BaNi₂Sb₂O₈ in R3, #146 by PBEsol => magnetization M 0.00 Bohr magnetons per atom
manganese(II,III) oxide in F-43m, #216 by LDA => magnetization M 1.10 Bohr magnetons per atom; vs experimental value: Mn3O4 (spinel): saturation moment per atom = 0.264 μB (4 K)
Sr₃ZrTiRuO₉ in P3m1, #156, -2.4% uniaxial strain along [0001] by LDA+U => magnetization M 0.13 Bohr magnetons per atom
Cd2Mn3O5 in I4/mmm by PBEsol => magnetization M 1.48 Bohr magnetons per atom
rubidium tetrachloroferrate(III) in P4/mmm, #123 by r2SCAN => magnetization M 0.00 Bohr magnetons per atom
La₂ZnVO₆ in R-3, #148 by PBE+U => magnetization M 0.10 Bohr magnetons per atom
CoRh₂ in Fm-3m, #225 by optB86b-vdW => magnetization M 0.99 Bohr magnetons per atom
Zr₂FeCu₃ in R-3m, #166, on the lattice of Zr2FePt3 by optB88-vdW => magnetization M 0.11 Bohr magnetons per atom
CaCu5-type lanthanum pentanickel in P6/mmm, #191 by LDA => magnetization M 0.00 Bohr magnetons per atom
Re₄Se₅Te₃ in P3m1, #156, on the lattice of W4Se5Te3 by LDA (remark: doubtful) => magnetization M 0.01 Bohr magnetons per atom
NaCrGe₂O₆ in C2/c, #15 by r2SCAN => magnetization M 0.30 Bohr magnetons per atom
Fe₂Pt₃Ni₃ in P4mm, #99, +0.75% biaxial strain in the (001) plane by PBEsol => magnetization M 1.15 Bohr magnetons per atom
melilite-type Sr₂MnSi₂O₇ by PBE+U => magnetization M 0.00 Bohr magnetons per atom
cubic spinel CuRh₂O₄, -0.5% biaxial strain in the (001) plane by PBEsol => magnetization M 0.10 Bohr magnetons per atom
Ta₄Co₇Ge₆ in Im-3m, #229 by LDA => magnetization M 0.14 Bohr magnetons per atom
Mn₃CuAu₂Sn₂ in Amm2, #38, -1% uniaxial strain along [100] by vdW-DF-C09 => magnetization M 1.17 Bohr magnetons per atom